DFT results

With rev-vdW-DF2, we obtain for the (11-20) surface of HfZrCTe (space group P-3m1) (3.5 Å film) (remark: doubtful: it includes the strain energy of another functional's geometry) a surface energy γ of 1.44 J/m^2.

Calculations on the (110) surface of CaHf4Zn5 (space group P4/mmm) (4.7 Å film) with GGA-PBEsol yield a surface energy γ of 1.61 J/m^2.

Calculations on the hexagonal intermetallic CoCu<sub>3</sub>(11-20) surface (space group P-6m2) (6.2 Å film) with MACE-MPA-0 (machine-learned potential) yield a surface energy γ of 1.67 J/m^2.

With LDA, we obtain for the monoclinic intermetallic MgZnGa(010) surface (space group C2/m) (8.5 Å film) (remark: doubtful: it includes the strain energy of another functional's geometry) a surface energy γ of 0.96 J/m^2.

Calculations on the tetragonal intermetallic VPd(100) surface (space group P4/nmm) (18.3 Å film) with HSE (remark: doubtful: it includes the strain energy of another functional's geometry) yield a surface energy γ of 2.01 J/m^2.

Calculations on the tetragonal intermetallic Ru<sub>2</sub>Co<sub>3</sub>Al<sub>5</sub>(101) surface (space group P4/mmm) (11.3 Å film) with HSE (remark: doubtful: it includes the strain energy of another functional's geometry) yield a surface energy γ of 2.90 J/m^2.

With GGA-PBEsol, we obtain for the monoclinic Sc<sub>2</sub>Ge<sub>2</sub>Se<sub>5</sub>(010) surface (space group Cm) (8.2 Å film) a surface energy γ of 0.36 J/m^2.

With GGA-PBEsol, we obtain for the tetragonal LaYBC<sub>2</sub>(100) surface (space group I4mm) (9.4 Å film) (remark: doubtful: the cell's symmetry or starting geometry may have kept it from a lower structure) a surface energy γ of 1.59 J/m^2.

Calculations on the tetragonal intermetallic MnPdGa<sub>2</sub>(110) surface (space group P4/mmm) (3.9 Å film) with r²SCAN (remark: doubtful: it includes the strain energy of another functional's geometry) yield a surface energy γ of 1.04 J/m^2.

With MACE-MPA-0 (machine-learned potential), we obtain for the monoclinic NaO<sub>4</sub>I(001) surface (space group C2/c) (5.9 Å film) a surface energy γ of 0.15 J/m^2.

Calculations on the (11-20) surface plane of trigonal barium lanthanum nickel arsenide (BaLaNi<sub>2</sub>As<sub>2</sub>) (space group P-3m1) (4.1 Å film) with HSE (remark: doubtful: it includes the strain energy of another functional's geometry) yield a surface energy γ of 0.98 J/m^2.

Calculations on the hexagonal intermetallic ZrTi<sub>5</sub>(10-10) surface (space group P-62m) (4.4 Å film) with EAM (force field) yield a surface energy γ of 1.52 J/m^2.

With LDA, we obtain for the (001) surface of Ti2Ge (space group I4/mmm) (7.1 Å film) (remark: doubtful: it includes the strain energy of another functional's geometry) a surface energy γ of 1.77 J/m^2.

With rev-vdW-DF2, we obtain for the (001) surface plane of monoclinic gold aluminum sulfide (AuAlS<sub>2</sub>) (space group C2/c) (11.7 Å film) (remark: doubtful: it includes the strain energy of another functional's geometry) a surface energy γ of 0.51 J/m^2.

With HSE, we obtain for the orthorhombic intermetallic SrAgZn<sub>2</sub>In(100) surface (space group Imm2) (8.6 Å film) (remark: doubtful: it includes the strain energy of another functional's geometry) a surface energy γ of 0.73 J/m^2.

Calculations on the Gd2S3-type Sc<sub>2</sub>O<sub>3</sub>(100) surface (space group Pnma) (11.2 Å film) with HSE yield a surface energy γ of 0.66 J/m^2.